Si in Fd-3m, Te on Si's site at the 90° Shockley partial, Burgers vector 1/6⟨112⟩, line along ⟨110⟩, glide plane (111), core structure: glide set, with the single-period reconstruction, one defect per 15.4 Å of line / dielectric-dependent r2SCAN hybrid on r2SCAN geometries (remark: the same calculation in r2SCAN missed its lab check; the clean core has a lower form, which was corrected for) / binding energy to the dislocation (positive if they attract, Fermi level at mid-gap, charge 0 at the core and +2 in the bulk): 1.10 eV
SiC in F-43m, Mg_Si at the Si core of the 90° Shockley partial dislocation, Burgers vector 1/6⟨112⟩, line along ⟨110⟩, glide plane (111), core structure: glide set, with the double-period reconstruction, one defect per 12.3 Å of line / HSE06 on r2SCAN geometries (remark: the same calculation in r2SCAN missed its lab check in Si) / binding energy to the dislocation (positive if they attract, Fermi level 0.64 eV above the valence band): 3.73 eV / binding energy to the dislocation (positive if they attract, Fermi level 2.23 eV above the valence band): 1.30 eV